DFT results

r2SCAN+rVV10 on rescaled r2SCAN geometries gives one I atom captured by the N monovacancy in HfN (hafnium nitride) (space group Fm-3m, cubic) (I coordinated by 6 Hf and 12 N) (remark: not checked against measurements; the lowest interstitial has a host atom off its site, which may take a high barrier to reach; the small cell strains the interstitial, raising its energy; the small cell strains the trapped impurity, raising its energy) a ZPE-uncorrected E<sub>bind</sub>(I_i–vacancy) with attraction taken as positive of 5.85 eV and a trapping energy of interstitial iodine at the vacancy (positive if trapping is favourable, including r2SCAN zero-point energy) of 5.85 eV.
RPBE on rescaled r2SCAN geometries gives I trapped at a vacancy of Ni in Ni3Si (space group Pm-3m) (I next to 11 Ni and 1 Si, one Si atom moved from its own site to a site of Ni) (remark: not checked against measurements; the lowest interstitial has a host atom off its site, which may take a high barrier to reach; the whole cell distorts with the interstitial, so it may depend much on the cell's size; the small cell strains the interstitial, raising its energy) a ZPE-uncorrected E<sub>bind</sub>(I_i–vacancy) with attraction taken as positive of 3.73 eV and a trapping energy of interstitial iodine at the vacancy (positive if trapping is favourable, including r2SCAN zero-point energy) of 3.73 eV.